{"formula": "the reaction AlHI2* → AlI2* + H* on Mo(110)", "xc": "rev-vdW-DF2", "remark": "this method missed its lab check; a bond is so stretched that an adsorbate may be little more than its pieces; no saddle, as the path falls straight to the products; a reactant or product has no intact minimum; further bonds break past the saddle", "maximum energy along the proposed reaction path, relative to the adsorbed reactant [eV]": 0.10}
{"formula": "H-transfer step HCOOH(ad) + hfac(ad) → HCOO(ad) + hfacH(ad) on the (111) facet of Cu", "case": "Hhfac: hexafluoroacetylacetone (enol), hfac: hexafluoroacetylacetonate", "xc": "rev-vdW-DF2", "remark": "this method missed its lab check", "ΔE‡ from the separately adsorbed reactants [eV]": 0.04}
{"formula": "W(110) with 0.9 Cl/nm² on the terrace", "case": "etch step *W + *Cl → WCl(g) (the W is an adatom, and takes Cl from the terrace), 1.13 nm² cell", "xc": "rev-vdW-DF2//r2SCAN+rVV10", "remark": "not checked against measurements; the open-shell product is less sure", "reaction energy to the separated products [eV]": 7.43, "energy to desorb the gaseous product [eV]": 7.10, "ΔE_des of the volatile product from its most stable adsorbed configuration located [eV]": 7.35}
{"formula": "hexagonal GaN", "case": "Ge replacing N, charge +2, spin 3/2, about C3v symmetry, nucleus: Ga with 3 N at 1.90 Å and 1 Ge at 2.39 Å, 2.39 Å from the atom with the most spin, mean of 3 alike", "xc": "PBEsol on HSE06 geometries", "⁶⁹Ga quadrupolar coupling constant CQ [MHz]": 47.8, "integrated spin magnetization in the atom's Voronoi volume [electrons]": 0.132}
{"formula": "gas-phase dissociative ionization e⁻ + Mo(iPr)F5 → Mo(iPr)F4 + F⁺ + 2 e⁻", "xc": "PBE0-D3(BJ)//ωB97X-D3(BJ)", "remark": "not checked against measurements", "thermochemical threshold Eth(0 K) [eV]": 20.70}
{"formula": "reaction Ta((CH3)3CN)(NH)* → Ta((CH3)3CN)* + NH* on N-terminated ε-TaN(10-11)", "xc": "r2SCAN+rVV10//rev-vdW-DF2", "remark": "this method puts whole depositions too far uphill", "ΔEr (each adsorbed species calculated separately) [eV]": 0.22}
{"formula": "gas-phase reaction SiH3(SH) → SiH3 + SH", "xc": "a collision-limit estimate on PBE0-D3(BJ)", "remark": "not checked against measurements", "log10 of an upper bound on the high-pressure rate constant in s⁻¹ at 200 °C": -22.4, "log10 of an upper bound on the high-pressure rate constant in s⁻¹ at 300 °C": -15.5, "log10 of an upper bound on the high-pressure rate constant in s⁻¹ at 400 °C": -10.6}
{"formula": "reaction CpH* → (Cp)* + H* on Mo/N-terminated β-Mo2N(001)", "xc": "RPBE//rev-vdW-DF2", "barrier height from the adsorbed reactant to the transition state [eV]": 1.26, "transition-state level on the energy profile, with the gas-phase reactant as zero [eV]": 0.08}
{"formula": "fluorinated wurtzite ZnO (10-10) surface with an F coverage of 11.9 nm⁻²", "case": "reaction Zn* + 2 F* + 2 HBr(g) → Zn vacancy + ZnBr2(g) + 2 HF(g) at a top Zn atom (originally bonded to 4 F and 1 O), 1.34 nm² cell", "xc": "HSE06-D3(BJ)//r2SCAN+rVV10", "remark": "r2SCAN+rVV10 missed its lab check on which materials etch; the surface is metastable, as it has a lower form", "ΔE_rxn per atom removed (overall reaction) [eV]": 0.76}
{"formula": "Σ13 (431)[-111] symmetric tilt grain boundary in CsCl-type RhAl", "xc": "r2SCAN + Landauer transport", "remark": "this method missed its lab check on pure metals' clean boundaries", "specific resistance [fΩ m²]": 5.42, "average probability of electron reflection [%]": 69.5, "area-normalised Landauer conductance, G/A [×10¹⁵ S/m²]": 0.1284}
{"formula": "α-cristobalite SiO₂(101) with 4.9 single Si-OH groups per nm²", "case": "etch step (*O)SiF3 + H2O(g) → *OH + SiF3(OH)(g) (H2O breaking the last Si-O back bond; once the site has reacted with 2 HF), 1.63 nm² cell", "xc": "HSE06-D3(BJ)//r2SCAN+rVV10", "remark": "r2SCAN+rVV10 missed its lab check on barriers", "barrier height measured from the adsorbed state [eV]": 1.36, "transition-state energy vs. reactants at infinite separation [eV]": 0.74, "activation energy of the reverse reaction, measured from the adsorbed products [eV]": 1.04}
{"formula": "the reactant complex of the gas-phase ligand exchange SiH(CH3)3 + BH3 → SiH2(CH3)2 + BH2CH3", "case": "singlet", "xc": "ωB97X-D3(BJ)", "Si-C internuclear distance for the bond broken in going from reactants to products [angstrom]": 1.86, "Si–C Mayer BO (bond cleaved in the reaction)": 1.17, "B-H internuclear distance for the bond broken in going from reactants to products [angstrom]": 1.22, "B–H Mayer BO (bond cleaved in the reaction)": 0.72, "r(Si–H) for the bond made in the reaction [angstrom]": 2.05, "Mayer bond order of the new Si–H bond made by the reaction": 0.21}